Co2 Ir1 in C2/m by PBEsol+DMFT -> maximum long-time d-shell magnetic moment in the paramagnetic phase 0.666 μ_B, largest unscreened (instantaneous) d-shell local moment 1.607 μ_B, QP mass enhancement 1.885